Computed values

[HSE06 on r2SCAN geometries] In2O3:Re (Ia-3, [Re] = 9.5×10²⁰ cm⁻³, 3.12% of In sites), periodic array of neutral dopants, site beside 6 O, at the undoped r2SCAN lattice, site symmetry -3, no spin-orbit coupling (remark: not checked against measurements; unreliable, as the coarse k-mesh may polarize the carriers falsely): energy of the minority-spin valence band edge relative to the majority-spin edge = 0.023 eV, energy of the minority-spin conduction band edge relative to the majority-spin edge = 0.050 eV
[HSE06 on r2SCAN geometries] SnO2 (P42/mnm) with W on 4.17% of the Sn sites (1.1×10²¹ cm⁻³), periodic array of neutral dopants, at the undoped r2SCAN lattice, no spin-orbit coupling (remark: not checked against measurements; unreliable, as the coarse k-mesh may polarize the carriers falsely; dopant states pin the Fermi level, so the carrier count is an estimate): energy of the minority-spin valence band edge relative to the majority-spin edge = 0.000 eV, energy of the minority-spin conduction band edge relative to the majority-spin edge = 0.001 eV